{"compound": "Y2OsPt3Si4", "space_group": "No. 115", "system": "+2.4% biaxial strain in the (001) plane", "method": "HISS+SOC", "density of states within about 0.2 eV of the Fermi level [states/eV per atom]": 0.225}
{"compound": "Ba7Sb3N2", "space_group": "I4/mmm", "method": "mTASK", "density of states within about 0.4 eV of the Fermi level [states/eV per atom]": 0.560}